DFT results

According to PBE0-D3(BJ)/SMD//B3LYP-D4, H2PO4⁻-assisted hydrolysis of the Si–O bond in Si(OH)2F-OSi(OH)3 (SiO2 cluster model) in aqueous solution (3 further explicit waters, etchant at 1 mol/L, associative path) (remark: this method missed its lab check; the change with temperature is unreliable) has a log₁₀(k_TST/s⁻¹) per bond (80 °C, [etchant] = 1 M) of 3.0 and a log₁₀(k_TST/s⁻¹) per bond (160 °C, [etchant] = 1 M) of 4.5.